Simulation summary

| formula | system | functional | remark | result |
|---|---|---|---|---|
| the gas-phase dissociation PbO2 → PbO + O | - | B2GP-PLYP-D3(BJ)//ωB97X-D3(BJ) | not checked against measurements | bond dissociation energy at 0 K 1.55 eV |
| cubic Sc2O3 | fluorine interstitial, in the growth that favours it most, with chemical potentials relative to the elements of -3.14 eV for F | r2SCAN with HSE06 band edges | a lower state may be missing; not checked against measurements | formation energy with Fermi level at valence band top (charge -1) 3.32 eV; formation energy with Fermi level in mid gap 0.47 eV |
| zinc-blende SiGe | hydrogen interstitial, an ordered alloy, charge 0, spin 1/2, about C3v symmetry, nucleus: Si with 4 Ge at 2.40 to 2.42 Å, 2.41 Å from the atom with the most spin, mean of 3 alike | DD-PBE0 on HSE06 geometries | this charge is never the stable one; probably depends on the cell's size; sensitive to the k-mesh | net spin on the atom (in its Voronoi cell) 0.018 electrons |
| substrate-free ultrathin film of anatase-type TiO2 (parent space group I41/amd, (100) orientation, 8 cation layers) | 2×1 cell, with 2 × (O replaced by 2 F) on each face per 72 Å² cell | one-shot HSE06 on r2SCAN+rVV10 orbitals and geometries | this method missed its lab check; the k-mesh can miss a band edge | ionisation energy (from the bulk band edge, mean of both faces) 9.38 eV |
| AlAs | fluorine-on-arsenic substitution, neutral, F relaxed off the site, like an interstitial beside a vacancy, 1e20 defects/cm³ | HSE06 (partly with r2SCAN force constants) + T-matrix and Boltzmann transport | the same calculation in r2SCAN missed its lab check | mean phonon-defect scattering rate from the mass change alone (0.5 THz) 0.0086 ns⁻¹; mean phonon-defect scattering rate from the mass change alone (1 THz) 0.14 ns⁻¹; mean phonon-defect scattering rate from the mass change alone (1.5 THz) 0.74 ns⁻¹; mean phonon-defect scattering rate from the mass change alone (2 THz) 2.6 ns⁻¹; mean phonon-defect scattering rate from the mass change alone (3 THz) 19 ns⁻¹; mean phonon-defect scattering rate from the mass change alone (4 THz) 56 ns⁻¹ |
| clean Mo(110) | inhibitor layer of pinacolborane (bound by HBpin → BC6H12O2* + ½ H2), 1.54 nm² cell | rev-vdW-DF2//r2SCAN+rVV10 | r2SCAN+rVV10 missed its lab check on layers' densities and losses; this form may be reached only by further steps | reaction energy per added molecule (from 0 to 0.7 per nm²) -1.89 eV; reaction energy per added molecule (from 0.7 to 1.3 per nm²) -1.93 eV; reaction energy per added molecule (from 1.3 to 2 per nm²) -1.71 eV; reaction energy per added molecule (from 2 to 2.6 per nm²) -1.87 eV |
| InGaZnO4 (amorphous, low density, 4.75 g/cm³) | Ga atom (bonded to 4 O; 3.39 Å from the defect) at interstitial H (charge +1; as a hydroxyl; nearest metals Zn at 2.4 Å, Ga at 2.5 Å, Ga at 2.6 Å, In at 2.8 Å and In at 3.0 Å) | HSE06 on r2SCAN geometries | such values missed their lab check; a learned potential made the glass; includes a lasting rearrangement of the glass | quadrupole coupling C_Q of ⁷¹Ga 14.5 MHz |
| amorphous SiO2 with 4.1 OH/nm² | reaction O-H* + MoCl5 → O-MoCl4* + HCl at a full inhibitor layer of butanoic acid (bound by nPrCOOH + OH* → C4H7O2* + H2O; 3.4 per nm²), 1.45 nm² cell | HSE06-D3(BJ)//r2SCAN+rVV10 | not checked against measurements; one patch of a glass that a learned potential made; the slab has a lower form | reaction energy (from the separated reactants to the adsorbed products) 1.19 eV |
| amorphous 2:1:1 indium-gallium-zinc oxide | O vacancy (charge +1; the missing O was bonded to 1 Ga and 2 Zn; nearest metals Ga at 1.8 Å, Zn at 2.0 Å, Zn at 2.8 Å, Zn at 3.0 Å and Zn at 3.3 Å) | HSE06 on r2SCAN geometries | not checked against measurements; a learned potential made the glass; this form is never the stable one in HSE06 | standard deviation of the whole ESR pattern from In, Ga and H hyperfine splittings 92.5 mT; standard deviation of the whole ESR pattern from In, Ga and H hyperfine splittings (without the nucleus that adds most) 8.8 mT; participation ratio of the spin (as a share of a cell of about 170 atoms) 0.028 |
| prereactive complex in the gas-phase abstraction reaction of CoCl2 with CH3 forming CoCl and CH3Cl | triplet | ωB97X-D3(BJ) | spin-contaminated | Co-Cl distance (bond that the reaction breaks) 2.11 Å; Co-Cl Mayer bond order (bond that the reaction breaks) 1.00; C-Cl distance (bond that the reaction forms) 3.07 Å; C-Cl Mayer bond order (bond that the reaction forms) 0.05 |
| c-BN | chlorine-on-nitrogen substitution, charge +2, no free-carrier scattering, 1e20 defects/cm³ | HSE06 (partly with r2SCAN force constants) + T-matrix and Boltzmann transport | the same calculation in r2SCAN missed its lab check on dopants that give free carriers; the defect's scattering is probably a little low; from a small supercell, whose images affect the defect strongly | lattice thermal conductivity at 200 K 962 W/(m K); lattice thermal conductivity at 400 K 364 W/(m K); lattice thermal conductivity at 600 K 286 W/(m K) |
| rutile-structured TiO2 with 2 aluminum substituted for titanium and 1 missing oxygen atom per 12 formula units | lowest arrangement found, stress-free, space group Pm | DD-PBE0 on r2SCAN+rVV10 geometries | not checked against measurements | calculated band gap 3.37 eV |